Computed values

Calculations on ordered Sn0.5Ge0.5 (space group R-3m, No. 166) (at 0.5 GPa) with LDA yield a cell volume per atom of 28.4 Å³ per atom.
Calculations on YTiB4 (space group Pmmm, No. 47) with RPA@r2SCAN yield a mixing energy relative to YB2 and TiB2 in the P6/mmm structure of 83.46 meV per atom.
Calculations on ordered Zr0.5Ti0.5AgSi2 (space group P4mm, No. 99) with HSE03 yield a cell volume per atom of 16.1 Å³ per atom.
Calculations on LaInOSe2 (space group Aem2, No. 39) with DSH yield a calculated Eg of 2.15 eV.
With r²SCAN, we obtain for NbRu3Si4 (space group R3, No. 146) an enthalpy of formation of -0.55 eV per atom.
With WC, we obtain for Ca2PdPtGa4Sn2 (space group Amm2) an enthalpy of formation of -0.61 eV per atom.
With r²SCAN, we obtain for ordered CaZr0.5Ti0.5N2 (space group P4mm, No. 99) a hole eff. mass (directional harmonic avg.) of 0.568 m₀.
With PBEsol, we obtain for Ag3In2 (space group P-3m1, No. 164) an electronic density of states near the Fermi level (within about 0.2 eV) of 0.262 states/eV per atom, a direction-averaged Drude plasma frequency of 6.534 eV, an ωp (basal plane) of 6.670 eV, a Drude plasma frequency for light polarized along c of 6.253 eV, a ρ × λ (directional average) of 13.59 10⁻¹⁶ Ω m² and a ρ0λ within the basal plane of 13.03 10⁻¹⁶ Ω m².
With r²SCAN, we obtain for La2Lu2PSbBi2 (space group P2/m) an electronic density of states near the Fermi level (within about 0.4 eV) of 0.148 states/eV per atom and a maximum phonon frequency at Γ (simulation cell) of 230.7 cm^-1.
Calculations on Hf3C2P (space group P-3m1) with r²SCAN (remark: without LO-TO splitting) yield a top zone-centre optical mode of 618 cm^-1.
Calculations on Ba3Li2Zn (space group P4/mmm, No. 123) with PBEsol yield a resistivity ρ at 300 K of 89.0 uOhm cm.
With PBEsol, we obtain for MgSnPAs (space group I212121, No. 24) a cell volume per atom of 26.1 Å³ per atom.
With PBEsol, we obtain for ordered In0.2Ga0.4Al0.4N (space group Imm2, No. 44) an enthalpy of formation of -0.78 eV per atom.
With optB88-vdW, we obtain for Zr3SnH (space group Pm-3m, No. 221) a cell volume per atom of 18.3 Å³ per atom.
With PBEsol, we obtain for TiNbMoZn (space group P4mm, No. 99) (-3% uniaxial strain along [001]) an electronic density of states near the Fermi level (within about 0.2 eV) of 0.786 states/eV per atom, a mean carrier speed at the Fermi energy of 2.979 10⁵ m/s, an elastic strain energy of 7.761 meV per atom and a uniaxial stress (tension positive) of -5.631 GPa.
Calculations on Co2NbSi2 (space group I4/mmm, No. 139) (+2.4% biaxial strain in the (100) plane) with LDA (remark: without LO-TO splitting) yield a top zone-centre optical mode of 542 cm^-1.